{"formula": "amorphous Al2O3 with 7.2 OH/nm²", "case": "reaction O-[C3H9Si]* + HfCl4 → O-HfCl3* + [C3H9Si]Cl at a full inhibitor layer of (dimethylamino)trimethylsilane (bound by SiMe3(NMe2) + H* → SiC3H9* + C2H7N; 2.7 per nm²), 1.11 nm² cell, gas at 10 Pa", "xc": "transition-state theory on rev-vdW-DF2//r2SCAN+rVV10", "remark": "not checked against measurements; one patch of a glass that a learned potential made; the slab has a lower form; with estimated vibrations", "log10(net TOF / s⁻¹) at 150 °C, without competing reactions": -9.1, "log10(net TOF / s⁻¹) at 250 °C, without competing reactions": -7.7, "log10(net TOF / s⁻¹) at 350 °C, without competing reactions": -6.7}
{"formula": "pristine Cu(111)", "case": "reaction Hf(NEtMe)4 → C12H31HfN4* + H* (by C-H scission; Hf(NEtMe)4 = tetrakis(ethylmethylamido)hafnium) at a full inhibitor layer of ethanol (bound by EtOH → C2H5O* + ½ H2; 4.7 per nm²), 1.48 nm² cell, gas at 10 Pa", "xc": "transition-state theory on r2SCAN+rVV10", "remark": "not checked against measurements; an unconfirmed saddle; assumes that the H is carried off; the inhibitors move aside, over an unknown barrier; with estimated vibrations", "log10(net TOF / s⁻¹) at 150 °C, without competing reactions": -14.1, "log10(net TOF / s⁻¹) at 250 °C, without competing reactions": -12.3, "log10(net TOF / s⁻¹) at 350 °C, without competing reactions": -10.9}
{"formula": "bare W(110)", "case": "reaction MoCl5 → MoCl4* + Cl* at a full inhibitor layer of benzotriazole (bound by benzotriazole → C6H5N3*; 2.0 per nm²), 1.48 nm² cell, gas at 10 Pa", "xc": "transition-state theory on optB88-vdW//r2SCAN+rVV10", "remark": "not checked against measurements; an unconfirmed saddle; the inhibitors move aside, over an unknown barrier; with estimated vibrations", "log10(net TOF / s⁻¹) at 250 °C, without competing reactions": 4.1, "log10(net TOF / s⁻¹) at 400 °C, without competing reactions": 4.1, "log10(net TOF / s⁻¹) at 550 °C, without competing reactions": 4.0}
{"formula": "β-Si3N4(0001) with 6.0 OH/nm² and 6.0 NH/nm²", "case": "reaction O-H* + Hf(MeCp)2Me2 → O-Hf(MeCp)Me2* + MeCpH (Hf(MeCp)2Me2 = dimethylbis(methylcyclopentadienyl)hafnium), 1.50 nm² cell, gas at 10 Pa", "xc": "transition-state theory on ωB97M-V//r2SCAN+rVV10", "remark": "r2SCAN+rVV10 missed its lab check on sticking probabilities; a lower path may exist; the slab has a lower form; with estimated vibrations", "log10(net TOF / s⁻¹) at 150 °C, without competing reactions": -13.6, "log10(net TOF / s⁻¹) at 250 °C, without competing reactions": -11.4, "log10(net TOF / s⁻¹) at 350 °C, without competing reactions": -9.8, "log10(net TOF / s⁻¹) at 450 °C, without competing reactions": -8.7}
{"formula": "amorphous SiO2 with 4.1 OH/nm²", "case": "reaction O-[C4H12NSi]* + WF6 → O-WF5* + [C4H12NSi]F at a full inhibitor layer of bis(dimethylamino)dimethylsilane (bound by SiMe2(NMe2)2 + H* → SiC4H12N* + C2H7N; 2.1 per nm²), less one molecule per cell,, 1.45 nm² cell, gas at 10 Pa", "xc": "transition-state theory on optB88-vdW//r2SCAN+rVV10", "remark": "not checked against measurements; one patch of a glass that a learned potential made; the reference layer relaxed to a lower form; the slab has a lower form; with estimated vibrations", "log10(net TOF / s⁻¹) at 250 °C, without competing reactions": -16.1, "log10(net TOF / s⁻¹) at 400 °C, without competing reactions": -12.7, "log10(net TOF / s⁻¹) at 550 °C, without competing reactions": -10.4}
{"formula": "bare Mo(110)", "case": "reaction HfCl4 → HfCl3* + Cl* at a full inhibitor layer of acetylacetone (enol) (bound by Hacac → C5H7O2* + ½ H2; 3.3 per nm²), less one molecule per cell,, 1.54 nm² cell, gas at 10 Pa", "xc": "transition-state theory on rev-vdW-DF2//r2SCAN+rVV10", "remark": "not checked against measurements; the product can fall back, so it assumes a further step that takes 1 s; with estimated vibrations", "log10(net TOF / s⁻¹) at 150 °C, without competing reactions": 1.2, "log10(net TOF / s⁻¹) at 250 °C, without competing reactions": -1.0, "log10(net TOF / s⁻¹) at 350 °C, without competing reactions": -2.9}
{"formula": "amorphous HfO2 with 6.7 OH/nm²", "case": "reaction O-H* + Hf(NEtMe)4 → O-Hf(NEtMe)3* + HNEtMe (Hf(NEtMe)4 = tetrakis(ethylmethylamido)hafnium) at a full inhibitor layer of butanethiol (bound by BuSH + OH* → C4H9S* + H2O; 3.3 per nm²), less one molecule per cell,, 1.19 nm² cell, gas at 10 Pa", "xc": "transition-state theory on rev-vdW-DF2//r2SCAN+rVV10", "remark": "not checked against measurements; one patch of a glass that a learned potential made; with estimated vibrations", "log10(net TOF / s⁻¹) at 150 °C, without competing reactions": 3.0, "log10(net TOF / s⁻¹) at 250 °C, without competing reactions": 1.4, "log10(net TOF / s⁻¹) at 350 °C, without competing reactions": 0.3}
{"formula": "pristine Ru(0001)", "case": "reaction Hf(NMe2)4 → C8H23HfN4* + H* (by C-H scission; Hf(NMe2)4 = tetrakis(dimethylamido)hafnium) at a full inhibitor layer of thiophene (bound by thiophene → C4H4S*; 2.5 per nm²), less one molecule per cell,, 1.57 nm² cell, gas at 10 Pa", "xc": "transition-state theory on rev-vdW-DF2//r2SCAN+rVV10", "remark": "not checked against measurements; assumes that the H is carried off; with estimated vibrations", "log10(net TOF / s⁻¹) at 150 °C, without competing reactions": 3.7, "log10(net TOF / s⁻¹) at 250 °C, without competing reactions": 1.9, "log10(net TOF / s⁻¹) at 350 °C, without competing reactions": 0.5}